Computed values

| Crystal | Space group | Case | Theory | Result |
|---|---|---|---|---|
| tetragonal CaAgGeSi2 | I4mm | - | HSE | near-Fermi-level density of states (DOS, window half-width ≈ 0.2 eV) 0.198 states/eV per atom |
| BaNiSn3 | I4mm | - | r²SCAN | near-Fermi-level density of states (DOS, window half-width ≈ 0.2 eV) 0.357 states/eV per atom; unscreened plasma energy averaged over polarisation directions 4.185 eV; basal-plane Drude plasma energy ħω_p 4.465 eV; c-axis Drude plasma frequency 3.561 eV; (ρλ)_avg over directions 19.38 10⁻¹⁶ Ω m²; resistivity–mean free path product in the basal plane 17.16 10⁻¹⁶ Ω m² |
| monoclinic ordered Ta0.5Nb0.5W | C2/m | - | LDA | near-Fermi-level density of states (DOS, window half-width ≈ 0.2 eV) 0.744 states/eV per atom; mean Fermi velocity ⟨v_F⟩ 6.257 10⁵ m/s |
| W3NbC2N2 | Pmm2 | - | HSE | near-Fermi-level density of states (DOS, window half-width ≈ 0.2 eV) 0.223 states/eV per atom |
| orthorhombic Ir3Zn | Cmmm | - | r2SCAN+SOC | near-Fermi-level density of states (DOS, window half-width ≈ 0.2 eV) 0.834 states/eV per atom; mean Fermi velocity ⟨v_F⟩ 4.050 10⁵ m/s |
| cubic HfNb3CN3 | Pm-3m | - | HSEsol | near-Fermi-level density of states (DOS, window half-width ≈ 0.2 eV) 0.369 states/eV per atom |
| FeB-type HfSi | - | strained +3.38% in shear between [010] and [100] | HSE12s | near-Fermi-level density of states (DOS, window half-width ≈ 0.2 eV) 0.181 states/eV per atom; E_strain 9.717 meV per atom; τ 5.406 GPa |
| tetragonal MnPt8 | I4/mmm | strained +6.75% in shear between [100] and [001] | r2SCAN+rVV10 | near-Fermi-level density of states (DOS, window half-width ≈ 0.2 eV) 0.961 states/eV per atom; spin polarisation in the vicinity of the Fermi level 16.12 %; maximum spin magnetic moment on a single atom 4.071 Bohr magnetons; E_strain 24.86 meV per atom; τ 7.803 GPa |
| monoclinic ordered Zr0.25Ti0.75Si | Cm | uniaxially strained by +2% along [100], zero transverse strain | SG4 | near-Fermi-level density of states (DOS, window half-width ≈ 0.2 eV) 0.380 states/eV per atom; E_strain 3.825 meV per atom; uniaxial stress σ (positive in tension) 4.260 GPa |
| rhombohedral AlNi | R-3m | - | TM | near-Fermi-level density of states (DOS, window half-width ≈ 0.2 eV) 0.411 states/eV per atom; mean Fermi velocity ⟨v_F⟩ 6.138 10⁵ m/s |
| orthorhombic La2PdSi | Amm2 | using the La2CuSi cell parameters | r2SCAN+SOC | near-Fermi-level density of states (DOS, window half-width ≈ 0.2 eV) 0.778 states/eV per atom; mean Fermi velocity ⟨v_F⟩ 2.470 10⁵ m/s |
| Zr2InN MAX phase | - | (0001) plane strained biaxially by -0.75% | GGA-PBEsol | near-Fermi-level density of states (DOS, window half-width ≈ 0.2 eV) 0.390 states/eV per atom; E_strain 1.407 meV per atom; mean in-plane normal stress in the tension-positive convention -1.954 GPa |